DFT results

According to RPBE, substitutional chromium on the nickel site in orthorhombic NiSi [Pnma] (remark: it's magnetic in only some functionals) has a μ_Cr of the defect atom (local, > 0 if aligned with the cell moment) of 1.14 μ_B.
According to PBEsol, Cr on Ir's site in Ir [Fm-3m] (remark: it's magnetic in only some functionals) has a μ_Cr of the defect atom (local, > 0 if aligned with the cell moment) of 0.00 μ_B.